With scalar-relativistic Hartree-Fock, we obtain for an isolated neutral Os–Pt atom pair (lowest electronic state found, relative to the separated-atom limit) (remark: not checked against measurements; lacks spin-orbit coupling, which matters here) an interaction energy at a separation of 1.8 Å of 7.105 eV, an interaction energy at a separation of 2 Å of 1.812 eV and an interaction energy at a separation of 2.2 Å of -0.016 eV.
With scalar-relativistic Hartree-Fock, we obtain for an isolated neutral Sc–Se atom pair (lowest electronic state found, relative to the separated-atom limit) (remark: not checked against measurements) an interaction energy at a separation of 1.2 Å of 53.91 eV, an interaction energy at a separation of 1.3 Å of 36.30 eV, an interaction energy at a separation of 1.4 Å of 24.75 eV, an interaction energy at a separation of 1.5 Å of 16.30 eV, an interaction energy at a separation of 1.6 Å of 10.12 eV and an interaction energy at a separation of 1.8 Å of 2.727 eV.
Calculations on an isolated neutral N–Cs atom pair (lowest electronic state found, relative to the separated-atom limit) with scalar-relativistic PBE0 (remark: not checked against measurements) yield an interaction energy at a separation of 0.5 Å of 786.7 eV, an interaction energy at a separation of 0.6 Å of 451.2 eV, an interaction energy at a separation of 0.7 Å of 275.5 eV, an interaction energy at a separation of 0.8 Å of 174.8 eV, an interaction energy at a separation of 0.9 Å of 111.0 eV and an interaction energy at a separation of 1 Å of 68.89 eV.
Calculations on an isolated pair of neutral H and Na atoms (lowest electronic state found, relative to the separate atoms) with scalar-relativistic r2SCAN (remark: not checked against measurements) yield an interaction energy at a separation of 0.25 Å of 182.1 eV, an interaction energy at a separation of 0.3 Å of 120.2 eV, an interaction energy at a separation of 0.35 Å of 82.62 eV, an interaction energy at a separation of 0.4 Å of 58.93 eV, an interaction energy at a separation of 0.45 Å of 43.55 eV and an interaction energy at a separation of 0.5 Å of 33.27 eV.
Calculations on an isolated neutral Cu–Sb atom pair (lowest electronic state found, relative to the separated-atom limit) with scalar-relativistic ωB97M-V (remark: not checked against measurements) yield an interaction energy at a separation of 0.7 Å of 683.0 eV, an interaction energy at a separation of 0.8 Å of 419.4 eV, an interaction energy at a separation of 0.9 Å of 263.0 eV, an interaction energy at a separation of 1 Å of 162.8 eV, an interaction energy at a separation of 1.1 Å of 100.7 eV and an interaction energy at a separation of 1.2 Å of 62.92 eV.
With scalar-relativistic r2SCAN, we obtain for an isolated neutral Be–Ne atom pair (lowest electronic state found, relative to the separated-atom limit) (remark: not checked against measurements) an interaction energy at a separation of 2 Å of 0.597 eV, an interaction energy at a separation of 2.2 Å of 0.383 eV, an interaction energy at a separation of 2.4 Å of 0.233 eV, an interaction energy at a separation of 2.6 Å of 0.135 eV, an interaction energy at a separation of 2.8 Å of 0.074 eV and an interaction energy at a separation of 3 Å of 0.038 eV.
Calculations on an isolated neutral Zn–Sr atom pair (lowest electronic state found, relative to the separated-atom limit) with scalar-relativistic r2SCAN (remark: not checked against measurements) yield an interaction energy at a separation of 3.25 Å of -0.026 eV and an interaction energy at a separation of 3.5 Å of -0.100 eV.
With scalar-relativistic MP2, we obtain for a neutral Li atom interacting with a second neutral Li atom in vacuum (lowest electronic state found, relative to the separated-atom limit) (remark: not checked against measurements) an interaction energy at a separation of 0.05 Å of 2025.1 eV, an interaction energy at a separation of 0.07 Å of 1318.4 eV, an interaction energy at a separation of 0.1 Å of 812.9 eV, an interaction energy at a separation of 0.125 Å of 591.6 eV, an interaction energy at a separation of 0.15 Å of 452.4 eV and an interaction energy at a separation of 0.2 Å of 291.8 eV.
Calculations on an isolated pair of neutral Si and Ag atoms (lowest electronic state found, relative to the separate atoms) with scalar-relativistic r2SCAN (remark: not checked against measurements) yield an interaction energy at a separation of 1.1 Å of 62.40 eV, an interaction energy at a separation of 1.2 Å of 38.81 eV, an interaction energy at a separation of 1.3 Å of 24.27 eV, an interaction energy at a separation of 1.4 Å of 15.07 eV, an interaction energy at a separation of 1.5 Å of 9.115 eV and an interaction energy at a separation of 1.6 Å of 5.071 eV.
Calculations on an isolated pair of neutral Fe and Ru atoms (lowest electronic state found, relative to the separate atoms) with scalar-relativistic ωB97M-V (remark: not checked against measurements) yield an interaction energy at a separation of 0.6 Å of 996.8 eV, an interaction energy at a separation of 0.7 Å of 535.1 eV, an interaction energy at a separation of 0.8 Å of 299.1 eV, an interaction energy at a separation of 0.9 Å of 173.6 eV, an interaction energy at a separation of 1 Å of 102.4 eV and an interaction energy at a separation of 1.1 Å of 60.15 eV.
Calculations on an isolated neutral K–As atom pair (lowest electronic state found, relative to the separated-atom limit) with scalar-relativistic ωB97M-V (remark: not checked against measurements) yield an interaction energy at a separation of 0.2 Å of 11524.3 eV, an interaction energy at a separation of 0.25 Å of 7036.7 eV, an interaction energy at a separation of 0.3 Å of 4559.9 eV, an interaction energy at a separation of 0.35 Å of 3124.2 eV, an interaction energy at a separation of 0.4 Å of 2243.9 eV and an interaction energy at a separation of 0.45 Å of 1644.1 eV.
With scalar-relativistic MP2, we obtain for an isolated neutral Rb–Pt atom pair (lowest electronic state found, relative to the separated-atom limit) (remark: not checked against measurements; lacks spin-orbit coupling, which matters here) an interaction energy at a separation of 1.8 Å of 3.026 eV, an interaction energy at a separation of 2 Å of -0.559 eV and an interaction energy at a separation of 2.2 Å of -1.827 eV.
With scalar-relativistic ωB97M-V, we obtain for an isolated pair of neutral Ti and Xe atoms (lowest electronic state found, relative to the separate atoms) (remark: not checked against measurements) an interaction energy at a separation of 0.6 Å of 1087.9 eV, an interaction energy at a separation of 0.7 Å of 646.4 eV, an interaction energy at a separation of 0.8 Å of 413.2 eV, an interaction energy at a separation of 0.9 Å of 276.7 eV, an interaction energy at a separation of 1 Å of 188.2 eV and an interaction energy at a separation of 1.1 Å of 127.4 eV.
Calculations on an isolated pair of neutral Mg and K atoms (lowest electronic state found, relative to the separate atoms) with scalar-relativistic Hartree-Fock (remark: not checked against measurements) yield an interaction energy at a separation of 0.9 Å of 104.0 eV, an interaction energy at a separation of 1 Å of 74.92 eV, an interaction energy at a separation of 1.1 Å of 53.49 eV, an interaction energy at a separation of 1.2 Å of 37.81 eV, an interaction energy at a separation of 1.3 Å of 26.82 eV and an interaction energy at a separation of 1.4 Å of 19.31 eV.
With scalar-relativistic ωB97M-V, we obtain for an isolated neutral Mg–Mn atom pair (lowest electronic state found, relative to the separated-atom limit) (remark: not checked against measurements) an interaction energy at a separation of 1 Å of 62.25 eV, an interaction energy at a separation of 1.1 Å of 40.40 eV, an interaction energy at a separation of 1.2 Å of 26.96 eV, an interaction energy at a separation of 1.3 Å of 18.63 eV, an interaction energy at a separation of 1.4 Å of 13.26 eV and an interaction energy at a separation of 1.5 Å of 9.787 eV.
Calculations on an isolated neutral Ar–Zn atom pair (lowest electronic state found, relative to the separated-atom limit) with scalar-relativistic CCSD(T) (remark: not checked against measurements) yield an interaction energy at a separation of 0.5 Å of 1047.8 eV, an interaction energy at a separation of 0.6 Å of 566.5 eV, an interaction energy at a separation of 0.7 Å of 317.9 eV, an interaction energy at a separation of 0.8 Å of 191.5 eV, an interaction energy at a separation of 0.9 Å of 122.5 eV and an interaction energy at a separation of 1 Å of 81.24 eV.
With scalar-relativistic CCSD(T), we obtain for an isolated neutral He–B atom pair (lowest electronic state found, relative to the separated-atom limit) (remark: not checked against measurements) an interaction energy at a separation of 0.6 Å of 24.23 eV, an interaction energy at a separation of 0.7 Å of 14.15 eV, an interaction energy at a separation of 0.8 Å of 8.649 eV, an interaction energy at a separation of 0.9 Å of 5.632 eV, an interaction energy at a separation of 1 Å of 3.938 eV and an interaction energy at a separation of 1.1 Å of 2.929 eV.
Calculations on an isolated neutral F–Sc atom pair (lowest electronic state found, relative to the separated-atom limit) with scalar-relativistic MP2 (remark: not checked against measurements) yield an interaction energy at a separation of 0.9 Å of 47.74 eV, an interaction energy at a separation of 1 Å of 28.15 eV, an interaction energy at a separation of 1.1 Å of 15.48 eV, an interaction energy at a separation of 1.2 Å of 6.876 eV, an interaction energy at a separation of 1.3 Å of 1.123 eV and an interaction energy at a separation of 1.4 Å of -2.534 eV.
With scalar-relativistic ωB97M-V, we obtain for an isolated neutral In–Cs atom pair (lowest electronic state found, relative to the separated-atom limit) (remark: not checked against measurements) an interaction energy at a separation of 0.8 Å of 762.8 eV, an interaction energy at a separation of 0.9 Å of 485.4 eV, an interaction energy at a separation of 1 Å of 309.8 eV, an interaction energy at a separation of 1.1 Å of 201.4 eV, an interaction energy at a separation of 1.2 Å of 134.4 eV and an interaction energy at a separation of 1.3 Å of 91.93 eV.
Calculations on an isolated pair of neutral Mn and Sn atoms (lowest electronic state found, relative to the separate atoms) with scalar-relativistic LDA (remark: not checked against measurements) yield an interaction energy at a separation of 2.2 Å of -2.279 eV and an interaction energy at a separation of 2.4 Å of -2.643 eV.
Calculations on an isolated pair of neutral Pd and Re atoms (lowest electronic state found, relative to the separate atoms) with scalar-relativistic CCSD(T) (remark: not checked against measurements; lacks spin-orbit coupling, which matters here; less sure, as one determinant describes the pair poorly) yield an interaction energy at a separation of 1.8 Å of 4.059 eV and an interaction energy at a separation of 2 Å of 0.267 eV.
With scalar-relativistic Hartree-Fock, we obtain for an isolated pair of neutral Mg and Pb atoms (lowest electronic state found, relative to the separate atoms) (remark: not checked against measurements; lacks spin-orbit coupling, which matters here) an interaction energy at a separation of 1.6 Å of 13.63 eV, an interaction energy at a separation of 1.8 Å of 6.775 eV, an interaction energy at a separation of 2 Å of 3.119 eV, an interaction energy at a separation of 2.2 Å of 1.172 eV, an interaction energy at a separation of 2.4 Å of 0.181 eV and an interaction energy at a separation of 2.6 Å of -0.273 eV.
With scalar-relativistic LDA, we obtain for an isolated neutral F–Ir atom pair (lowest electronic state found, relative to the separated-atom limit) (remark: not checked against measurements; lacks spin-orbit coupling, which matters here) an interaction energy at a separation of 1.4 Å of -0.068 eV, an interaction energy at a separation of 1.5 Å of -3.153 eV and an interaction energy at a separation of 1.6 Å of -4.670 eV.
With scalar-relativistic ωB97M-V, we obtain for an isolated neutral C–Ag atom pair (lowest electronic state found, relative to the separated-atom limit) (remark: not checked against measurements) an interaction energy at a separation of 1 Å of 37.59 eV, an interaction energy at a separation of 1.1 Å of 22.68 eV, an interaction energy at a separation of 1.2 Å of 13.51 eV, an interaction energy at a separation of 1.3 Å of 7.685 eV, an interaction energy at a separation of 1.4 Å of 3.993 eV and an interaction energy at a separation of 1.5 Å of 1.650 eV.